Calculated properties

crystal & case & functional & remark & log10 of the frequency factor for reaction of the adsorbed molecule in s⁻¹ at 250 °C & log10 of the first-order rate constant for reaction of the adsorbed species, in s⁻¹, at 250 °C \\
\hline
bare TiN(100) slab & reaction InCp → C5H4In* + H* (by C-H scission, on the surface's metal atoms; InCp = (cyclopentadienyl)indium), lateral cell area 1.16 nm², under 10 Pa of gas & transition-state theory on r²SCAN+rVV10 & this method missed its lab check on sticking probabilities; its electronic state is in doubt; with estimated vibrations & 12.4 & -1.5 \\
amorphous Si3N4 with 4.3 NH2 and 4.3 NH per nm² & reaction N-[C3H7Cl2Si]* + HfCp(NMe2)3 → N-Hf(C5H5)(NMe2)2* + [C3H7Cl2Si]NMe2 (HfCp(NMe2)3 = (cyclopentadienyl)tris(dimethylamido)hafnium) at a full inhibitor layer of trichloro(propyl)silane (bound by Si(nPr)Cl3 + H* → SiC3H7Cl2* + HCl; 2.6 per nm²), 1.16 nm² cell, gas at 10 Pa & transition-state theory on r²SCAN+rVV10 & not checked against measurements; from a constrained structure, not a true saddle; its edge-sharing tetrahedra may be unusually reactive; one patch of a glass that a learned potential made; the slab has a lower form; with estimated vibrations & 11.0 & -58.5 \\
methylated amorphous SiO2 (a model of SiOCH), with 2.8 Si-CH3 and 1.4 OH per nm² & reaction O-H* + Ru(tmm)(CO)3 → O-Ru(CO)3(tmm·H)* (Ru(tmm)(CO)3 = tricarbonyl(trimethylenemethane)ruthenium) at a full inhibitor layer of bis(dimethylamino)dimethylsilane (bound by SiMe2(NMe2)2 + H* → SiC4H12N* + C2H7N; 0.7 per nm²), 1.45 nm² cell, gas at 10 Pa & transition-state theory on r²SCAN+rVV10 & not checked against measurements; one patch of a glass that a learned potential made; the slab may have a lower form; with estimated vibrations & 13.1 & -4.5 \\
amorphous Al2O3 surface with an OH density of 7.2 nm⁻² & reaction O-[C3H9Si]* + GaCl3 → O-GaCl2* + [C3H9Si]Cl at a full inhibitor layer of (dimethylamino)trimethylsilane (bound by SiMe3(NMe2) + H* → SiC3H9* + C2H7N; 2.7 per nm²), lateral cell area 1.11 nm², under 10 Pa of gas & transition-state theory on r²SCAN+rVV10 & not checked against measurements; one patch of a glass that a learned potential made; the slab has a lower form; with estimated vibrations & 13.1 & -2.5 \\
amorphous TiO2 surface with an OH density of 4.1 nm⁻² & reaction O-[C5H13O2Si]* + Hf(NMe2)4 → O-Hf(NMe2)3* + [C5H13O2Si]NMe2* (Hf(NMe2)4 = tetrakis(dimethylamido)hafnium) at a full inhibitor layer of trimethoxy(propyl)silane (bound by Si(nPr)(OMe)3 + H* → SiC5H13O2* + CH4O; 2.0 per nm²), less one molecule per cell,, lateral cell area 1.46 nm², under 10 Pa of gas & transition-state theory on r²SCAN+rVV10 & not checked against measurements; an unconfirmed saddle; one patch of a glass that a learned potential made; with estimated vibrations & 9.2 & -3.6 \\
bare Pt(111) & reaction MoOF4 → MoOF3* + F*, 1.07 nm² cell, gas at 10 Pa & transition-state theory on r²SCAN+rVV10 & this method missed its lab check on sticking probabilities; its electronic state is in doubt & 12.1 & 5.0 \\
Ru(0001), with a quarter layer of O in hcp hollows (2×2) & reaction H2 → H* + H* (with one H going to the surface's O), 1.01 nm² cell, gas at 10 Pa & transition-state theory on r²SCAN+rVV10 & this method missed its lab check on barriers; with estimated vibrations & 12.9 & 1.2 \\
Si(100)-(2×1) with Cl-Si-Si-Cl surface dimers (one Cl per dimer atom) & reaction SiH3Me → SiH2Me* + H* (opening one of the surface's Si-Si bonds; SiH3Me = methylsilane), lateral cell area 1.18 nm², under 10 Pa of gas & transition-state theory on r²SCAN+rVV10 & this method missed its lab check on sticking probabilities; a higher saddle may lie on the way; with estimated vibrations & 10.9 & -9.7 \\